crystal  symmetry  case  theory  result
monoclinic BiIn2Cu2Co2Sb  Pm  -  DFT (PBEsol)  density of states within about 0.4 eV of the Fermi level 0.598 states/eV per atom; shear modulus (Hill average) 43.68 GPa; Young's modulus (Hill average) 115.8 GPa; highest zone-centre vibration of the computed cell 226.5 cm⁻¹; energy of mixing from CoCuInBi and CoCuInSb in the Pmn21 structure 8.135 meV/atom; Poisson's ratio (Hill average) 0.326
Be3ZnSe4  P-43m  Bi substituting for Se, 1 in 32  DFT (r2SCAN)  net spin moment of the cell 1 μB; largest spin moment on one atom 0.182 μB
orthorhombic rhodium zinc boride Rh2ZnB  Cmcm  (1 1 0) surface, 13.9 Å film  DFT (r2SCAN)  mean distance to the nearest neighbour 2.208 Å; distance between the film's outermost nuclei 12.98 Å; shortest distance between two atoms 2.008 Å
L12 Pd3Sn  Pm-3m  Ir substituting for Pd, 1 in 24  hybrid DFT (HSE06)  calculated gap between filled and empty levels 0.000 eV